Computed values

When a substitutional chromium atom in Ge (at the measured lattice, charge -1, spin 3/2, about C3v symmetry, nucleus: Ge with 4 Ge at 2.43 to 2.45 Å, 6.12 Å from the atom with the most spin, mean of 3 alike) is calculated with r²SCAN on HSE06 geometries (remark: may be spin-contaminated; sensitive to the k-mesh), the site spin magnetisation (Voronoi-cell integration) is 0.005 electrons. When polar orthorhombic (Pca21) ZrO2 with Lu on 6.25% of the cation sites and compensating vacancies on 1.56% of the O sites (clamped to the polar phase's (001) plane at -2% biaxial strain, in its own lowest orientation, one quasi-random Zr30Lu2O63 cell) is calculated with DFT (LDA) (remark: not checked against measurements), the ΔE relative to the polar Pca2_1 film is -25.6 meV per formula unit. We ran r²SCAN + T-matrix and Boltzmann transport on antimony vacancies in GaSb (charge +3, no free-carrier scattering, 1e20 defects/cm³) (remark: this method missed its lab check on dopants that give free carriers; the defect's scattering is probably a little low; a lower structure may have been missed; this charge state may not be the stable one) and found that its κL (300 K, boundary MFP 20 nm) is 2.69 W/mK, its κL (300 K, boundary MFP 100 nm) is 4.31 W/mK and its κL (300 K, boundary MFP 1000 nm) is 6.36 W/mK. When an O atom (bonded to 3 Ga at 1.83 to 2.03 Å) in amorphous Ga2O3 (defect-free, quenched sample 5) is calculated with r²SCAN with semicore states (remark: such values missed their lab check; a learned potential made the glass), the ¹⁷O quadrupolar coupling constant C_Q is 4.77 MHz. We ran ωB97M-V/C-PCM//B3LYP-D4 on the aqueous cleavage of the Al-O bond of [Al(OH)3-OSi(OH)3]⁻ (a cluster model of a silicate of Al) by H2O2 (keeping its O-O bond) (3 further explicit waters, etchant at 1 mol/L, a path on which the metal first binds the new group) (remark: this method missed its lab check; the metal has fewer neighbors than in many solids, so may react far more easily than its film; the metal may hold too few waters; ωB97M-V's barriers on metals are below measured ones; forms with a further bridge, which can be much lower, were left out) and found that its ΔG‡(25 °C, largest rise from reactants or any earlier minimum) is 73.8 kJ/mol and its log10 of the per-bond transition state theory rate in s⁻¹ at 25 °C in 1 M etchant is -0.1. When an O atom (neighbours Ga at 1.89 Å (which has 4 O), Ga at 1.91 Å (4 O), Ga at 1.92 Å (4 O); 1.83 Å from the defect) at an O vacancy holding one H (charge +1; as H on metal; the missing O was bonded to 1 In and 3 Ga; nearest metals Ga at 1.9 Å, Ga at 1.9 Å, Ga at 2.2 Å, In at 2.3 Å and Ga at 3.4 Å) in amorphous InGaO_x (In/Ga = 1/2) is calculated with HSE06 ΔSCF on r²SCAN geometries (remark: not checked against measurements; a learned potential made the glass; without the cell's charged background, about 0.2 eV higher per unit of positive charge), the EB(O 1s) − ⟨EB(O 1s, defect-free film)⟩ is 1.07 eV. We ran optB88-vdW//rev-vdW-DF2 on the Langmuir–Hinshelwood step Al(CH3)3Cl* + Rh(CO)2* → Al(CH3)2Cl* + Rh(CH3)(CO)2* on Rh(100) (remark: the same calculation in rev-vdW-DF2 missed its lab check; the path may rise further; a lower minimum lies just before the saddle; only an estimate, as no saddle converged; further bonds break past the saddle) and found that its activation energy relative to the separately adsorbed reactants is 0.45 eV. When the surface reaction HfBr* + H* = Hf* + HBr* on the Hf/N-terminated (100) facet of HfN is calculated with r²SCAN+rVV10//rev-vdW-DF2 (remark: the same calculation in rev-vdW-DF2 missed its lab check; freeing the products takes more than this barrier; probably too high; only an estimate, as no saddle converged; a reactant or product has no intact minimum), the activation energy relative to the separately adsorbed reactants is 3.64 eV. When an O atom (bonded to 3 In and 1 Ga; 3.09 Å from the defect) at an O vacancy (charge 0; the missing O was bonded to 2 In and 2 Ga; nearest metals Ga at 1.7 Å, In at 2.3 Å, Ga at 2.4 Å, In at 2.5 Å and Ga at 3.5 Å) in amorphous InGaO_x (In/Ga = 3/1) is calculated with DFT (r2SCAN) (remark: not checked against measurements; a learned potential made the glass; the structure isn't a minimum in HSE06; it may ionize in a larger cell; with the core hole its sign may differ), the initial-state O 1s core-level binding energy shift relative to the O average in the defect-free film is 0.60 eV and the initial-state oxygen 1s core-electron binding energy minus that of the same atom without the defect is 0.24 eV. We ran ωB97M-V/SMD//B3LYP-D4 with no outer waters on [Ru(C10H13N2O8)(H2O)]⁰(aq) (octahedral, doublet, ligand bound by 2 amine N and 3 carboxyl O, protonated at carboxyl O; ligand, in any protonation state: ethylenediaminetetraacetate) and found that its HOMO energy is -9.083 eV, its lowest virtual orbital energy εL (possibly a diffuse state) is -0.885 eV, its ΔE_solv (continuum model) is -229.3 kJ/mol and its electric dipole moment is 17.94 D. We ran rev-vdW-DF2 on the band of the bend of OH bonded to Ga and In (the lower in wavenumber of 2 such; one mode per cell) at the reacting site before the step O-H* + O-SiH3* → (O)2SiH2* + H2 (earlier: SiH3(NiPr2) binds at O-H and loses NiPr2 as HNiPr2) on amorphous InGaZnO4 with 6.9 OH per nm² (1.2 nm² cell) (remark: such values missed their lab check in r2SCAN+rVV10; one small patch, and a learned potential made the glass; less sure, as it couples to atoms that were held) and found that its ν̃_harm is 399 cm⁻¹. We ran r²SCAN on r²SCAN+rVV10 geometries on a C atom (in C2H3O2; bonded to 2 O and C) of reacted acetic acid (split into C2H3O2 (on Al) and H (on O)) on AlN(0001) with OH (θ = 3/4) and H2O (θ = 1/4) coadsorbed on separate top-layer Al atoms (coverage 1.00 per nm²) (remark: the slab has an unscreened polarization field; the surface is metastable, as it has a lower form; other products may be lower) and found that its net Bader charge of the carbon atom in the ground state is 1.64 e. When a Ga atom (bonded to 3 C, and to O of the surface) of intact adsorbed GaMe3 on bare (-111) surface of monoclinic ZrO2 (coverage 0.75 per nm²) is calculated with r²SCAN ΔSCF on r²SCAN+rVV10 geometries (remark: not checked against measurements), the ΔBE(Ga 2p3/2) relative to Ga bonded to 3 C in GaMe3(g) is -1.61 eV, the initial-state term of the Ga 2p3/2 BE shift, ref. Ga bonded to 3 C in gaseous GaMe3 is -0.22 eV and the ΔEFS, final-state Ga 2p3/2 shift relative to Ga with 3 C neighbors in free Ga(CH3)3 is -1.39 eV. When a cobalt-on-boron substitution in zinc blende BN (charge -1, spin 3/2, about Td symmetry, nucleus: B with 4 N at 1.56 to 1.57 Å, 3.61 Å from the atom with the most spin, mean of 6 alike) is calculated with r²SCAN on HSE06 geometries, the CQ(¹¹B) is -0.18 MHz and the site spin magnetisation (Voronoi-cell integration) is 0.000 electrons. When a germanium-on-indium substitution in ordered In0.25Al0.75P (P-43m) (an ordered alloy, with the pure elements as reservoirs) is calculated with r²SCAN with HSE06 band edges (remark: not checked against measurements), the defect formation energy with EF halfway between the VBM and CBM is 0.67 eV and the ground-state defect charge for EF − EV = Eg/2 is 1 e. We ran RPBE//rev-vdW-DF2 on the reaction CoCp2* → Co(cyclo[CCHCHCHCH])(Cp)* + H* on Co/Si-terminated CoSi(100) precovered with 6.4 Cl per nm² (1.56 nm² cell) (remark: it binds differently on the clean surface) and found that its ΔETS relative to the clean surface (gas-phase reference for both) is 0.46 eV. We ran r²SCAN ΔSCF on C on Al's site next to Zr on Al's site in alpha-Al2O3 (R-3c) (charge +2, atom: Zr with 6 O at 2.03 to 2.07 Å, part of the defect) (remark: such values missed their lab check, which had only other elements) and found that its ΔEB(Zr 3d) relative to Zr_Al (q = +1) is -0.42 eV, its initial-state contribution to the Zr 3d core-level shift relative to substitutional Zr on the Al site in charge state +1 is -0.50 eV and its Zr 3d XPS shift due to final-state effects (referenced to zirconium substituting for aluminum in the +1 charge state) is 0.08 eV. When the homogeneous gas reaction SiHCl3 + SiHCl → SiHCl2SiHCl2 (bond insertion) is calculated with transition-state theory with Eckart tunneling on PBE0-D3(BJ)//ωB97X-D3(BJ) (remark: the same calculation in ωB97M-V missed its lab check on rates; may be far slower at low pressure), the log10 of the high-pressure-limit rate constant (cm³ molecule⁻¹ s⁻¹) at 100 °C is -13.0, the log10 of the high-pressure-limit rate constant (cm³ molecule⁻¹ s⁻¹) at 200 °C is -13.3, the log10 of the high-pressure-limit rate constant (cm³ molecule⁻¹ s⁻¹) at 300 °C is -13.4 and the log10 of the high-pressure-limit rate constant (cm³ molecule⁻¹ s⁻¹) at 400 °C is -13.5. When a cadmium-on-yttrium substitution in rhombohedral YOF (R-3m) is calculated with DFT (r2SCAN), the net atomic charge of Cd from Bader analysis, defect charge state +1 is 1.43 e, the net atomic charge of Cd from Bader analysis, defect charge state 0 is 1.42 e, the net atomic charge of Cd from Bader analysis, defect charge state -1 is 1.38 e, the net atomic charge of Cd from Bader analysis, defect charge state -3 is 0.18 e and the net atomic charge of Cd from Bader analysis, defect charge state -4 is -0.09 e. We ran PBEsol on rescaled r²SCAN geometries on boron in an interstitial position in Ni2Si (Pnma) (another low site, B next to 6 Ni and 3 Si, 1.30 Å from the nearest ideal Si site) (remark: not checked against measurements) and found that its relative energy E_rel with respect to the site most favoured by r2SCAN (B with 5 Ni and 3 Si neighbours, no zero-point correction) is 0.14 eV. When the reaction Ir(hfac)(CO)2* → Ir(CO)2* + hfac* on Ir(211) precovered with 7.7 CO per nm² (1.82 nm² cell, hfac: hexafluoroacetylacetonate) is calculated with harmonic transition-state theory on rev-vdW-DF2 (remark: this method missed its lab check on clean surfaces' barriers; only an estimate, as no saddle converged; may be too fast, as any rise to the separated fragments isn't counted), the log10 of the reactive uptake coefficient at 300 °C, excluding site blocking by the layer is 0.0. When the product complex of the gas-phase silylation Ni(Me-amd)2 + SiH4 → Ni(Me-amd)(SiH3) + HMe-amd (singlet; HMe-amd: N,N'-dimethylacetamidine, Me-amd: N,N'-dimethylacetamidinate) is calculated with PW6B95-D3(BJ)//ωB97X-D3(BJ) (remark: not checked against measurements), the enthalpy at 298 K with respect to the infinitely separated reactants is -35.4 kJ/mol. When an ordered monolayer of the thiol C4H10S (R-SH → RS* + ½ H2, R = butyl) on clean Ta-terminated θ-TaN(0001) (4.48 molecules per nm², 1 per cell) is calculated with rev-vdW-DF2 (remark: this kind of calculation missed its lab check), the height of the monolayer's topmost atom above that of the uncoated surface, excluding hydrogen atoms is 5.7 Å. We ran DFT (r2SCAN) on a Zn atom (bonded to 5 O; 3.87 Å from the defect) at an O vacancy (charge +2; the missing O was bonded to 1 Ga and 3 Zn; nearest metals Zn at 2.1 Å, Zn at 2.3 Å, Zn at 2.5 Å, Ga at 3.1 Å and Zn at 3.3 Å) in amorphous GaZnO_x (Ga/Zn = 1/2) (remark: not checked against measurements; a learned potential made the glass; includes a lasting rearrangement of the glass; without the cell's charged background, about 0.2 eV higher per unit of positive charge; with the core hole its sign may differ) and found that its initial-state Zn 1s core-level binding energy shift relative to the Zn average in the defect-free film is 0.43 eV and its initial-state zinc 1s core-electron binding energy minus that of the same atom without the defect is 0.34 eV.